{"compound": "chromium monoboride", "space_group": "Pnma", "method": "r2SCAN", "nearest neighbours (B–B) [Å]": 1.78, "nearest neighbours (Cr–B) [Å]": 2.16}